| Compound | Symmetry | Functional | Bulk modulus K [GPa] |
|---|---|---|---|
| Ga4GeSb2Te | I-42m | r2SCAN+rVV10 | 55 |
| hexagonal Cr-Co-Ir compound CrCoIr$_6$ | P$\bar{6}$m2 | r²SCAN | 311 |
| rhombohedral RbLi6TaO6 | #166 | r²SCAN | 102 |
| tetragonal La-Pd-Bi compound La$_2$Pd$_9$Bi | P4/mmm | r²SCAN | 125 |
| hexagonal Mg-Ag-In compound Mg$_6$AgIn$_2$ | P$\bar{6}$2m | r²SCAN | 49 |
| tetragonal Au-Zn-Al compound Au$_6$ZnAl | I4/mmm | r²SCAN | 146 |
| rhombohedral Ti-Co-In compound Ti$_3$Co$_4$In | R$\bar{3}$m | r²SCAN | 161 |
| tetragonal iron nickel phosphide FeNiP | I$\bar{4}$m2 | r²SCAN | 143 |
| tetragonal HfTiPd$_2$Cu$_2$Al$_2$ | P$\bar{4}$m2 | r²SCAN | 160 |
| cubic Mg-Nb-Ru-In compound MgNbRuIn | F$\bar{4}$3m | r²SCAN | 152 |
| monoclinic Ag$_2$SiF$_7$ | C2/c | r2SCAN+rVV10 | 57 |
| hexagonal Zr-Cu-Au-Al compound ZrCuAuAl | P6$_3$mc | r²SCAN | 144 |